Calculations on the reaction NiCp2(g) → Ni(s) + 5 C2H2(g) with CCSD(T) with measured sublimation enthalpies yield a Δ_rH(298 K) of 8.99 eV. Calculations on an O atom (bonded to 2 Ga and 1 Zn; 3.63 Å from the defect) at an O vacancy with one H 2.4 Å away (charge -1; as H on metal; the missing O was bonded to 1 Ga and 3 Zn; the metals nearest to the vacant site are Zn at 1.6 Å, Ga at 1.8 Å, Zn at 2.0 Å, Zn at 2.5 Å and Zn at 3.5 Å) in amorphous Ga-Zn oxide (Ga:Zn = 1:2) with r2SCAN meta-GGA (remark: not checked against measurements; a learned potential made the glass; metals trap two of the electrons, and in HSE06 such forms are almost never as stable as charge +1; without the cell's charged background, about 0.2 eV higher per unit of positive charge; with the core hole its sign may differ) yield an O 1s BE shift (initial state only) vs. mean O BE of the defect-free film of 0.69 eV and an initial-state ΔBE(O 1s) vs. the same atom without the defect of -0.03 eV. With RPBE, we obtain for the fcc Cu Σ19(331)[1-10] STGB containing a solute Ni atom (1 solute atom per 1.11 nm²) (remark: only its sign in r2SCAN was checked against measurements) a ΔW_sep per solute atom (Rice-Wang), solute at the most stable site of either fracture surface, negative for embrittlement of 0.06 eV. Calculations on TaO(OH)2–OTaO(OH)2 + H2O (aqueous Ta–O cleavage, Ta2O5 cluster model) (hydrolytic cleavage in neat water with 4 additional explicit waters) with r2SCAN-D4/SMD//B3LYP-D4 (remark: this method missed its lab check; includes the metal's uptake of water; the metal may hold too few waters; forms with a further bridge, which can be much lower, were left out) yield a relative Gibbs energy of the pre-reactive complex (25 °C, separated reactants as zero) of -105.1 kJ mol⁻¹, an activation free energy ΔG‡ for breaking the Ta-O bond at 25 °C (referenced to infinitely separated reactants) of -40.8 kJ mol⁻¹ and a free energy of the product complex with respect to the isolated reactants at 25 °C of -68.8 kJ mol⁻¹. Calculations on Be on Zn's site in MgZn3Se4 [P-43m] (an ordered alloy) with HSE06 hybrid DFT yield a nearest-neighbor Be-Se distance (charge state 0) of 2.28 Å and a Be displacement from the ideal lattice site, charge state 0 of 0.01 Å. With PBEsol ΔSCF on r2SCAN+rVV10 geometries, we obtain for a C atom (bonded to H, O and C, and to O of the surface) of intact adsorbed benzaldehyde on hydroxyl-covered monoclinic ZrO2(-111) with a bridging OH density of 4.5 × 10¹⁴ cm⁻² (surface concentration Γ = 0.75 nm⁻²) (remark: its lab check passed, but had no case like this; a bond of the surface opens) a C 1s binding energy (referenced to the vacuum level of the adsorbate-free surface, calibrated to one measured line) of 292.50 eV. With B3LYP-D4/C-PCM with 12 explicit outer waters, we obtain for aqueous [Fe(C2O4)(OH)(H2O)3]⁻ (octahedral, quintet, ligand bound by 2 carboxyl O; ligand, in any protonation state: oxalate) a mean length of the Fe–O bonds to the ligand's carboxyl donors of 2.163 Å, an average Fe–O distance to the hydroxo ligands of 2.014 Å, a mean iron–oxygen distance for inner-sphere water ligands of 2.234 Å, a no. of H-bonds donated to outer H₂O of 7 and a number of hydrogen bonds accepted from outer-sphere water molecules of 7. With r2SCAN ΔSCF, we obtain for the N–Sr complex (N(O)–Sr(Hf)) in monoclinic HfO2 [P21/c] (charge -1, on the O site with 3 Hf at 2.04 to 2.14 Å, atom: Hf with 6 O at 1.96 to 2.40 Å and 1 N at 2.10 Å, 2.1 Å from the defect) (remark: such values missed their lab check, which had only other elements; the frozen core may make Hf's shifts 10 to 20% too large) an E_B(Hf 4f) − E_B(Hf 4f, perfect crystal) of -0.63 eV, an initial-state contribution to the Hf 4f core-level shift relative to the perfect crystal of -0.58 eV and a final-state term of the Hf 4f CLS (referenced to the defect-free bulk) of -0.05 eV.